Computed values

## AlCl3 on AlN(0001) with F:top-Al = 3:4, coverage 1.00 × 10¹⁴ cm⁻², molecular state
ωB97M-V//r²SCAN+rVV10 results
remark: not checked against measurements; partly dissociated, with a bond stretched by over 18%; the slab has an unscreened polarization field; counts from the monomer, though the vapour can be largely dimers; at best metastable, as a reacted form is lower in r2SCAN+rVV10; a bond of the surface opens
adsorption energy (negative if bound): -3.66 eV

## SiHCl$_{3}$* → SiCl$_{3}$* + H* on the Si-terminated (10$\bar{1}$1) surface of hexagonal MoSi$_{2}$
harmonic transition-state theory on RPBE//rev-vdW-DF2 results
remark: DFT didn't follow the whole path
log10 of the site-normalized backward rate constant in s⁻¹ at unit coverages, 300 °C: 3.9
log10 γ at 300 °C, γ = reaction probability per gas-surface collision: -11.5

## orthorhombic RhSi (Pnma, orthorhombic), N bound to the Si vacancy, N adjacent to 2 Si and 3 Rh, including the cost of creating the Si vacancy, relative to gas-phase N$_{2}$ and pure silicon
RPBE on rescaled r²SCAN geometries results
remark: not checked against measurements
solution energy without ZPE correction: 4.19 eV
zero-point-corrected dissolution energy (zero-point term from r²SCAN): 4.19 eV

## CH$_{2}$C(C)CH* + O* → CH$_{2}$C(C)C* + OH* step on the (0001) surface of Ru
harmonic transition-state theory on optB88-vdW//rev-vdW-DF2 results
remark: the same calculation in rev-vdW-DF2 missed its lab check on barriers
log10 of the forward rate constant in s⁻¹ at 200 °C, per site at unit coverages: -6.0
log10 of the forward rate constant in s⁻¹ at 300 °C, per site at unit coverages: -2.6
log10 of the forward rate constant in s⁻¹ at 400 °C, per site at unit coverages: -0.2
log10 of the site-normalized backward rate constant in s⁻¹ at unit coverages, 300 °C: 5.5

## amorphous In-Ga mixed oxide with a molar In-to-Ga ratio of 1:1, O atom (bonded to 1 In and 2 Ga; 3.72 Å from the defect) at interstitial H (charge -1; as H on metal; nearest metals Ga at 1.7 Å, In at 2.0 Å, Ga at 3.3 Å, In at 3.3 Å and In at 3.4 Å)
HSE06 on r²SCAN geometries results
remark: such values missed their lab check; a learned potential made the glass; usually not the lowest form at this charge
oxygen-17 quadrupolar coupling C_Q: 5.14 MHz

## hexagonal B$_{2}$Ti (P6/mmm, hexagonal), H hopping between interstitial positions, excluding tunneling effects, slowest principal axis of D, parallel to [001]
r²SCAN + harmonic transition-state theory results
remark: not checked against measurements
log10 of the diffusion coefficient in m²/s at 100 °C: -27.3
log10 of the diffusion coefficient in m²/s at 400 °C: -17.7
log10 of the diffusion coefficient in m²/s at 800 °C: -13.3
Arrhenius activation energy E$_{a}$ of diffusion at 400 °C: 1.59 eV
log₁₀[D₀/(m² s⁻¹)] at 400 °C: -5.8

## clean Cu(110) surface after uptake of 2.8 I atoms/nm², periodic surface cell, 0.72 nm² in area
r²SCAN+rVV10 results
remark: from a provisional projection
mean ICOHP in the starting surface of the copper–copper back bonds that remain intact, surface Cu subsequently bonded to 1 added I: -0.93 eV
bond-averaged ICOHP for intact back bonds from surface Cu with 1 added I to neighboring Cu, after modification: -0.90 eV

## decomposition of surface-bound CH$_{3}$CHCH$_{2}$ to surface-bound CH$_{3}$CCH$_{2}$ and hydrogen adatom on Co(0001)
rev-vdW-DF2 results
remark: this method missed its lab check
activation barrier relative to the adsorbed reactant: 0.52 eV
E$_{TS}$ relative to the gas-phase reactant: -0.63 eV